First-principles data

Calculations on Ru$_{2}$Cu$_{2}$Co [Immm, #71] with DFT-PBEsol yield a bulk modulus of 234 GPa.
Calculations on Ti$_{4}$SiC$_{2}$Sb [P$\bar{6}$m2, #187] with DFT-PBEsol yield a bulk modulus of 162 GPa.
Calculations on BaCa5Si2O2 [Imm2] with DFT-PBEsol yield a bulk modulus of 58 GPa.
With GFN1-xTB (tight binding), we obtain for MoPt$_{8}$ [I4/mmm, #139] a bulk modulus of 171 GPa.
Calculations on MgIrGa [I4mm, #107] with DFT (r2SCAN) yield a bulk modulus of 124 GPa.
Calculations on CsBaSrO$_{6}$I [R3, #146] with DFT (r2SCAN) yield a bulk modulus of 53 GPa.
Calculations on Mg$_{6}$Ga$_{3}$Si$_{2}$Ge [C2, #5] with PET-OMat-S (machine-learned potential) yield a bulk modulus of 54 GPa.
With PET-OMat-S (machine-learned potential), we obtain for SrCaWMoO$_{8}$ [I$\bar{4}$, #82] a bulk modulus of 67 GPa.
With DFT-PBEsol, we obtain for InLa$_{2}$Zn$_{3}$Al$_{4}$ [P$\bar{4}$m2, #115] a bulk modulus of 77 GPa.
With MACE-MPA-0 (machine-learned potential), we obtain for CaSiP$_{2}$O$_{8}$ [C2/m, #12] a bulk modulus of 85 GPa.
Calculations on MoRu$_{7}$ [Fmm2, #42] with DFT-PBEsol yield a bulk modulus of 338 GPa.
Calculations on MoNi$_{3}$Al$_{2}$ [P4/mmm, #123] with PET-OMat-S (machine-learned potential) yield a bulk modulus of 179 GPa.
With DFT-PBEsol, we obtain for Sc$_{2}$InAlN$_{4}$ [P2/m, #10] a bulk modulus of 212 GPa.
With DFT-PBEsol, we obtain for PdPtAgIn [I4/mmm, #139] a bulk modulus of 161 GPa.
With MACE-MPA-0 (machine-learned potential), we obtain for CdHg$_{2}$ZnTe$_{4}$ [I$\bar{4}$, #82] a bulk modulus of 36 GPa.
Calculations on La$_{2}$Pt [I4/mcm, #140] with hybrid DFT (HSE06) yield a bulk modulus of 56 GPa.